DFT results

formula, functional, remark, result
MoCl5* + SiH3* → MoCl4* + SiH3Cl* on Mo(110), harmonic transition-state theory on r2SCAN+rVV10//rev-vdW-DF2, "the same calculation in rev-vdW-DF2 missed its lab check on barriers; only an estimate, as no saddle converged; further bonds break past the saddle", "log₁₀(k1/s⁻¹), forward step, per site with θ = 1 for each adsorbed reactant, T = 200 °C 4.5; log₁₀(k1/s⁻¹), forward step, per site with θ = 1 for each adsorbed reactant, T = 300 °C 5.9; log₁₀(k1/s⁻¹), forward step, per site with θ = 1 for each adsorbed reactant, T = 400 °C 6.9; log10 of the site-normalized backward rate constant in s⁻¹ at unit coverages, 300 °C 3.3"
the reaction Ru(CH2CHCHCH2)* + O* → Ru(CH2CHCHCH)* + OH* on Ru(10-11), harmonic transition-state theory on r2SCAN+rVV10//rev-vdW-DF2, the same calculation in rev-vdW-DF2 missed its lab check on barriers, "log₁₀(k1/s⁻¹), forward step, per site with θ = 1 for each adsorbed reactant, T = 200 °C -0.8; log₁₀(k1/s⁻¹), forward step, per site with θ = 1 for each adsorbed reactant, T = 300 °C 1.6; log₁₀(k1/s⁻¹), forward step, per site with θ = 1 for each adsorbed reactant, T = 400 °C 3.3; log10 of the site-normalized backward rate constant in s⁻¹ at unit coverages, 300 °C 2.4"
reaction Ir(EtCp)* + O* → Ir* + cyclo[C(CH2CH3)(O)CHCHCHCH]* on Ir(111), harmonic transition-state theory on optB88-vdW//rev-vdW-DF2, "the same calculation in rev-vdW-DF2 missed its lab check on barriers; the saddle is only one stage's, and another may be higher; the barrier may be too low, as DFT didn't follow the whole path; DFT didn't follow the whole path", "log₁₀(k1/s⁻¹), forward step, per site with θ = 1 for each adsorbed reactant, T = 200 °C -12.5; log₁₀(k1/s⁻¹), forward step, per site with θ = 1 for each adsorbed reactant, T = 300 °C -8.4; log₁₀(k1/s⁻¹), forward step, per site with θ = 1 for each adsorbed reactant, T = 400 °C -5.5; log10 of the site-normalized backward rate constant in s⁻¹ at unit coverages, 300 °C 3.6"
CCHCHCO* → CCHCHC* + O* on Rh(211), harmonic transition-state theory on rev-vdW-DF2, this method missed its lab check on barriers, "log10(kf/s⁻¹) at 200 °C 2.3; log10(kf/s⁻¹) at 300 °C 4.1; log10(kf/s⁻¹) at 400 °C 5.4; log10 of the site-normalized backward rate constant in s⁻¹ at unit coverages, 300 °C 2.3"
reaction TiCpCl* → Ti(Cp)* + Cl* on Si-terminated C49-TiSi2(021) (axes a < c < b), harmonic transition-state theory on optB88-vdW//rev-vdW-DF2, "the same calculation in rev-vdW-DF2 missed its lab check on barriers; the surface itself rearranges; the saddle has no imaginary mode on a rigid slab; the barrier may be far too high, as the path may not begin at the reactant's lowest pose", log10(kf/s⁻¹) at 200 °C 6.6; log10(kf/s⁻¹) at 300 °C 7.7; log10(kf/s⁻¹) at 400 °C 8.5
surface reaction SiF4* → SiF3* + F* on the Ni-terminated δ-Ni2Si(100) surface (axes b < a < c), harmonic transition-state theory on RPBE//rev-vdW-DF2, "the reactant is unbound in this method, so this means little", log10(kf/s⁻¹) at 200 °C 0.2; log10(kf/s⁻¹) at 300 °C 2.2; log10(kf/s⁻¹) at 400 °C 3.6
the reaction SiFN(CH3)2* → SiN(CH3)2* + F* on Si-terminated NiSi2(111), harmonic transition-state theory on r2SCAN+rVV10//rev-vdW-DF2, the same calculation in rev-vdW-DF2 missed its lab check on barriers, "log10(kf/s⁻¹) at 200 °C 1.9; log10(kf/s⁻¹) at 300 °C 4.1; log10(kf/s⁻¹) at 400 °C 5.6; log10 of the site-normalized backward rate constant in s⁻¹ at unit coverages, 300 °C 2.5"
Ti(NH)Br* + H* → Ti(NH)* + HBr* on TiN(100) (N/Ti termination), harmonic transition-state theory on rev-vdW-DF2, "this method missed its lab check on barriers; freeing the products takes more than this barrier; only an estimate, as no saddle converged; a reactant or product has no intact minimum", "log₁₀(k1/s⁻¹), forward step, per site with θ = 1 for each adsorbed reactant, T = 200 °C -14.7; log₁₀(k1/s⁻¹), forward step, per site with θ = 1 for each adsorbed reactant, T = 300 °C -9.7; log₁₀(k1/s⁻¹), forward step, per site with θ = 1 for each adsorbed reactant, T = 400 °C -6.1"
reaction AlH(N(CH3)2)* → Al(N(CH3)2)* + H* on Al-terminated γ-TiAl(110), harmonic transition-state theory on r2SCAN+rVV10//rev-vdW-DF2, "the same calculation in rev-vdW-DF2 missed its lab check on barriers; no saddle, as the path falls straight to the products; the slab's lower magnetic state isn't used", "log10(kf/s⁻¹) at 200 °C 8.8; log10(kf/s⁻¹) at 300 °C 9.3; log10(kf/s⁻¹) at 400 °C 9.7; log10 of the site-normalized backward rate constant in s⁻¹ at unit coverages, 300 °C 8.9"
H2O* + I* → HI* + OH* on Al3Sc(111) (Al/Sc termination), harmonic transition-state theory on optB88-vdW//rev-vdW-DF2, the same calculation in rev-vdW-DF2 missed its lab check on barriers, "log₁₀(k1/s⁻¹), forward step, per site with θ = 1 for each adsorbed reactant, T = 200 °C 2.9; log₁₀(k1/s⁻¹), forward step, per site with θ = 1 for each adsorbed reactant, T = 300 °C 4.2; log₁₀(k1/s⁻¹), forward step, per site with θ = 1 for each adsorbed reactant, T = 400 °C 5.2; log10 of the site-normalized backward rate constant in s⁻¹ at unit coverages, 300 °C 9.2"